Ca₂SrO₃ (calcium strontium oxide) in #164
functional: r2SCAN
electron effective mass m*: 0.55 mₑ

RbNaSe in P4/nmm
functional: r2SCAN
electron effective mass m*: 0.26 mₑ

Cs2BaCl4 in I4/mmm
functional: PBEsol+D3
electron effective mass m*: 0.43 mₑ

MgPbHg2S4 in I-42m
functional: LDA
electron effective mass m*: 0.38 mₑ

Hf-Ti-Rh-Bi compound Hf₃TiRh₄Bi₄ in #215
functional: PBEsol
electron effective mass m*: 0.28 mₑ

ordered Mg₀.₅Zn₀.₅Se in #156
functional: r2SCAN
electron effective mass m*: 0.16 mₑ

CaMgIn₄O₈ (calcium magnesium indium oxide) in #6
functional: PBEsol
electron effective mass m*: 0.27 mₑ

K₂ThSnSe₂S₂ in #10
functional: r2SCAN
electron effective mass m*: 0.82 mₑ